Simulation summary

[ωB97M-V/SMD//B3LYP-D4] 2nd Si-N scission intermediate (Si nitride model cluster: Si(NHSiH₃)₂(OH)-NHSiH₃, etching species: NH₂O⁻, solvent: water), 3 further explicit waters, etchant at 1 mol/L, associative path; at this point: adduct: Si-N Wiberg bond order (bond to the leaving group) = 0.43, intrinsic atomic orbital charge on the central Si = 1.73 e, intrinsic atomic orbital charge on the leaving N = -0.95 e
[ωB97M-V/SMD//B3LYP-D4] first transition state for HF-assisted hydrolysis of the Si–N bond in the silicon nitride cluster model Si(OH)₃-NHSiH₃ in aqueous solution, 3 further explicit waters, etchant at 1 mol/L, associative path; at this point: Si-O forms: Si-N Wiberg bond order (bond to the leaving group) = 0.50, intrinsic atomic orbital charge on the central Si = 1.88 e, intrinsic atomic orbital charge on the leaving N = -0.94 e, Si-O Wiberg bond order (forming bond) = 0.19
[ωB97M-V/SMD//B3LYP-D4] Si(NH₂)(OH)₂–NH₂ in aqueous solution, prior to attack on the bond marked by the dash: Si-N Wiberg bond order (bond to the leaving group) = 0.83, intrinsic atomic orbital charge on the central Si = 1.85 e, intrinsic atomic orbital charge on the leaving N = -1.07 e, HOMO energy = -9.861 eV, LUMO energy (may be a diffuse state) = 0.706 eV
[ωB97M-V/SMD//B3LYP-D4] the sixth transition state in the aqueous cleavage of the Si-N bond of Si(NH2)3-NHSiH3 (a cluster model of silicon nitride) by water (helped by H3PO4), 3 further explicit waters, etchant at 1 mol/L, associative path; at this point: Si-N breaks: Si-N Wiberg bond order (bond to the leaving group) = 0.14, intrinsic atomic orbital charge on the central Si = 1.79 e, intrinsic atomic orbital charge on the leaving N = -1.00 e
[ωB97M-V/SMD//B3LYP-D4] second intermediate in the aqueous cleavage of the Si-N bond of Si(NHSiH3)(NH2)2-NHSiH3 (a cluster model of silicon nitride) by acid hydrolysis with H3O⁺, 3 further explicit waters, etchant at 1 mol/L, associative path; at this point: adduct: Si-N Wiberg bond order (bond to the leaving group) = 0.70, intrinsic atomic orbital charge on the central Si = 1.74 e, intrinsic atomic orbital charge on the leaving N = -1.18 e, Si-O Wiberg bond order (new bond) = 0.77
[ωB97M-V/SMD//B3LYP-D4] third transition state in the aqueous cleavage of the Si-N bond of Si(OH)2F-NHSiH3 (a cluster model of silicon nitride) by F⁻, 3 further explicit waters, etchant at 1 mol/L, associative path; at this point: H transfer: Si-N Wiberg bond order (bond to the leaving group) = 0.37, intrinsic atomic orbital charge on the central Si = 1.91 e, intrinsic atomic orbital charge on the leaving N = -0.95 e
[ωB97M-V/SMD//B3LYP-D4] the eighth transition state in the aqueous cleavage of the Si-N bond of Si(NH2)2F-NHSiH3 (a cluster model of silicon nitride) by F⁻, 6 further explicit waters, etchant at 1 mol/L, associative path; at this point: H transfer: Si-N Wiberg bond order (bond to the leaving group) = 0.39, intrinsic atomic orbital charge on the central Si = 1.81 e, intrinsic atomic orbital charge on the leaving N = -0.94 e
[ωB97M-V/SMD//B3LYP-D4] TS2 for cleavage of the Si–N bond of Si(NH₂)₂(OH)–N(SiH₃)₂ (silicon nitride cluster model) by aqueous HF, 3 further explicit waters, etchant at 1 mol/L, associative path; at this point: H transfer: Si-N Wiberg bond order (bond to the leaving group) = 0.67, intrinsic atomic orbital charge on the central Si = 1.83 e, intrinsic atomic orbital charge on the leaving N = -1.34 e
[ωB97M-V/SMD//B3LYP-D4] intermediate 1 for HF-assisted Si-N hydrolysis of Si(NH₂)₃-NHSiH₃ (Si3N4 cluster model) in water, 3 further explicit waters, etchant at 1 mol/L, associative path; at this point: adduct: Si-N Wiberg bond order (bond to the leaving group) = 0.73, intrinsic atomic orbital charge on the central Si = 1.72 e, intrinsic atomic orbital charge on the leaving N = -1.22 e, Si-O Wiberg bond order (new bond) = 0.32
[ωB97M-V/SMD//B3LYP-D4] the second transition state in the aqueous cleavage of the Si-N bond of Si(NH2)2F-NHSiH3 (a cluster model of silicon nitride) by OH⁻, 4 further explicit waters, etchant at 1 mol/L, associative path; at this point: H transfer: Si-N Wiberg bond order (bond to the leaving group) = 0.48, intrinsic atomic orbital charge on the central Si = 1.79 e, intrinsic atomic orbital charge on the leaving N = -1.04 e
[ωB97M-V/SMD//B3LYP-D4] the second transition state in the aqueous cleavage of the Si-N bond of Si(NHSiH3)2F-NHSiH3 (a cluster model of silicon nitride) by water (helped by ethylenediamine), 3 further explicit waters, etchant at 1 mol/L, associative path; at this point: H transfer: Si-N Wiberg bond order (bond to the leaving group) = 0.75, intrinsic atomic orbital charge on the central Si = 1.76 e, intrinsic atomic orbital charge on the leaving N = -1.18 e
[ωB97M-V/SMD//B3LYP-D4] first transition state in the aqueous cleavage of the Si-N bond of Si(OH)3-NHSiF3 (a cluster model of silicon nitride) by F⁻, 3 further explicit waters, etchant at 1 mol/L, associative path; at this point: Si-F forms: Si-N Wiberg bond order (bond to the leaving group) = 0.66, intrinsic atomic orbital charge on the central Si = 1.88 e, intrinsic atomic orbital charge on the leaving N = -1.24 e, Si-F Wiberg bond order (forming bond) = 0.17
[ωB97M-V/SMD//B3LYP-D4] the fifth transition state in the aqueous cleavage of the Si-N bond of Si(NH2)2F-NHSiH3 (a cluster model of silicon nitride) by H3PO4, 3 further explicit waters, etchant at 1 mol/L, associative path; at this point: Si-N breaks: Si-N Wiberg bond order (bond to the leaving group) = 0.04, intrinsic atomic orbital charge on the central Si = 1.90 e, intrinsic atomic orbital charge on the leaving N = -1.02 e
[ωB97M-V/SMD//B3LYP-D4] second Si–N cleavage intermediate of Si(NH₂)₃-NHSiH₃ (SiN_x cluster model) in aqueous medium with HF as the attacking reagent, 3 further explicit waters, etchant at 1 mol/L, associative path; at this point: adduct: Si-N Wiberg bond order (bond to the leaving group) = 0.52, intrinsic atomic orbital charge on the central Si = 1.77 e, intrinsic atomic orbital charge on the leaving N = -0.99 e, Si-F Wiberg bond order (new bond) = 0.48
[ωB97M-V/SMD//B3LYP-D4] the second intermediate in the aqueous cleavage of the Si-N bond of Si(NH2)F2-NH2 (a cluster model of silicon nitride) by water (helped by H3PO4), 3 further explicit waters, etchant at 1 mol/L, associative path; at this point: adduct: Si-N Wiberg bond order (bond to the leaving group) = 0.51, intrinsic atomic orbital charge on the central Si = 1.98 e, intrinsic atomic orbital charge on the leaving N = -0.78 e, Si-O Wiberg bond order (new bond) = 0.69
[ωB97M-V/SMD//B3LYP-D4] third transition state in the aqueous cleavage of the Si-N bond of Si(NH2)2F-N(SiH3)2 (a cluster model of silicon nitride) by acid hydrolysis with H3O⁺, 3 further explicit waters, etchant at 1 mol/L, associative path; at this point: 2 H transfers: Si-N Wiberg bond order (bond to the leaving group) = 0.71, intrinsic atomic orbital charge on the central Si = 1.81 e, intrinsic atomic orbital charge on the leaving N = -1.33 e